{"compound": "PH3 adsorbed on the clean La2O3(0001) surface of the hexagonal phase", "system": "molecular adsorbate, areal density 0.83 nm⁻²", "method": "rev-vdW-DF2//r2SCAN+rVV10", "remark": "not checked against measurements", "binding energy to the surface (negative if bound) [eV]": -0.34}
{"compound": "reaction RuO(PhEt)* → RuO* + PhEt* on Ru(10-15)", "system": "PhEt: ethylbenzene", "method": "optB88-vdW//rev-vdW-DF2", "remark": "the same calculation in rev-vdW-DF2 missed its lab check; the barrier may be too low, as DFT didn't follow the whole path", "activation barrier relative to the adsorbed reactant [eV]": 0.28}
{"compound": "bare AlN(10-10)", "system": "C atom (bonded to H, O and 2 C) of intact adsorbed iPrOH, coverage 1.08 per nm²", "method": "r2SCAN ΔSCF on r2SCAN+rVV10 geometries", "remark": "its lab check passed, but had no case like this; at best metastable, as a reacted form is lower", "C 1s XPS peak position on a binding-energy scale zeroed at the adsorbate-free surface's vacuum level and calibrated with one measured line [eV]": 292.29}
{"compound": "initially bare Si(100), with buckled dimers (p(2×2)), then modified (added HCl: 0.8 per nm²)", "system": "recoil ejection of SiCl from the surface, kick along the outward normal to the group SiCl as a whole, which has 3 Si-Si bonds to the surface and whose Si lies 1.94 Å below the highest atom, 1.18 nm² cell at 0 K, one trajectory after a recoil of 9.184 eV", "method": "r2SCAN molecular dynamics", "Δz(SiCl, t = 9.86 fs) [Å]": 0.51, "Δz(SiCl, t = 20.52 fs) [Å]": 1.01, "Δz(SiCl, t = 34.27 fs) [Å]": 1.54, "Δz(SiCl, t = 49.62 fs) [Å]": 2.03, "Δz(SiCl, t = 69.42 fs) [Å]": 2.54, "Δz(SiCl, t = 93.62 fs) [Å]": 3.02}